Calculated properties

| formula | space group | system | theory | remark | result |
|---|---|---|---|---|---|
| sapphire (Al2O3) | - | calcium-zirconium pair (Ca(Al)–Zr(Al)), charge -1, spin 1/2, about C3 symmetry, nucleus: Zr with 6 O at 2.07 to 2.14 Å, part of the defect and with the most spin | hybrid DFT (HSE06) | hardly checked against measurements for such a metal; much of the isotropic part may be the PAW potential's error; the isotropic part is numerically unsure by about 3 MHz; the orbital term is left out, and may be large; the isotropic part lacks core polarization | smallest-magnitude principal value of the ⁹¹Zr hyperfine tensor 27.5 MHz; ⁹¹Zr principal hyperfine coupling constant of intermediate magnitude 89.0 MHz; ⁹¹Zr hyperfine interaction tensor eigenvalue of greatest magnitude 89.0 MHz |
| slab of hexagonal wurtzite Al0.67Sc0.33N(0001) in contact on both sides with the (0001) surface of short-circuited ruthenium electrodes | - | 8 cation planes thick, ordered alloy with zigzag chains of the rarer cation, hcp Ru strained to fit the film, abrupt single-domain model, with 1 N added for each outermost cation at its top interface, polarized toward the top interface | LDA on r²SCAN+rVV10 geometries | not checked against measurements | change in the top electron barrier on going from the stoichiometric to the off-stoichiometric interface 0.22 eV |
| reaction RhCl(CO)2* → Rh(CO)2* + Cl* on Si-terminated MnP-type RhSi(011) (axes b < a < c) precovered with 12.6 Si per nm² | - | slab cell with a surface area of 1.58 nm² | optB88-vdW//rev-vdW-DF2 | the same calculation in rev-vdW-DF2 missed its lab check on clean surfaces' barriers; the saddle has no imaginary mode on a rigid slab; the search may have missed a lower arrangement of the layer; the saddle is mainly another motion than the bond's breaking | E_TS − E(gas-phase reactant) -2.99 eV; difference in gas-referenced transition-state energy between the covered and clean surfaces (covered − clean) 0.37 eV |
| Zn_Hf defect near the interface between amorphous HfO2 and the amorphous InGaZn4O7 beneath it | - | 1.9 Å from interface 2 in a-HfO2, coordinated by 8 O | hybrid DFT (HSE06) | one site in one model; a charge may be bound only by the small cell | total spin magnetization in charge state -1 1 μB; nearest-neighbor distance of the Zn atom, to O, charge state -1 1.978 Å; intrinsic atomic orbital charge, Zn atom, q = -1 1.51 e; peak single-atom spin from Hirshfeld population analysis, on O, in the -1 charge state 0.60 μB |
| monoclinic ZrO2 | P2_1/c, No. 14 | lanthanum-lanthanum pair (La(Zr)–La(Zr)), charge -1, spin 1/2, about C1 symmetry, nucleus: La with 7 O at 2.25 to 2.44 Å, part of the defect, 4.38 Å from the atom with the most spin | hybrid DFT (HSE06) | this charge is never the stable one; the isotropic part lacks core polarization | ¹³⁹La isotropic hyperfine coupling constant 9.18 MHz; ¹³⁹La dipolar hyperfine term A_dip (A∥ = A_iso + 2A_dip) 3.07 MHz |
| amorphous Ga-Zn oxide (Ga:Zn = 1:5) | - | O atom (neighbours Zn at 1.82 Å (which has 3 O), Zn at 2.00 Å (4 O), Zn at 2.06 Å (4 O), Zn at 2.16 Å (4 O); 2.46 Å from the defect) at an O vacancy (charge +2; the missing O was bonded to 4 Zn; nearest metals Zn at 2.1 Å, Zn at 2.3 Å, Zn at 2.3 Å, Zn at 2.4 Å and Zn at 2.9 Å), 1 eV broadening, energy scale calibrated to ZnO's measured peak | r²SCAN with half a core hole | such values missed their lab check; a learned potential made the glass | onset energy of the oxygen K-edge NEXAFS spectrum at the 0.25 Mb level 531.23 eV; centre of gravity of the oxygen K-edge X-ray absorption spectrum over 528–548 eV 538.79 eV; O K-edge XAS peak position (1st of 4 peaks) 533.4 eV; position of the 2nd of 4 oxygen K-edge absorption peaks 537.2 eV; O K-edge XANES peak position (peak 3 of 4) 541.5 eV; 4th peak energy in O K-XANES (of 4 peaks) 545.0 eV |
| monoclinic HfO2 | P2_1/c, No. 14 | sulfur-hydrogen pair (S(O)–H(i)), charge 0, spin 1/2, on the O site with 3 Hf at a mean 2.08 Å, about C1 symmetry, nucleus: O with 3 Hf at 2.05 to 2.13 Å and 1 H at 2.20 Å, 2.2 Å from the atom with the most spin | hybrid DFT (HSE06) | this charge is never the stable one | p contribution to the site's PAW-sphere spin magnetisation 0.033 electrons |
| N dangling bond (backed by three Si) near the interface of Si3N4 on Si(111) | - | 5.2 Å into the amorphous Si3N4 from interface 1, total charge 0, reaction: N-H + H′2 → N-H′ + HH′ | hybrid DFT (HSE06) | one path at one site in one model; not checked against measurements | energy difference between final and initial states, E_f − E_i 0.00 eV |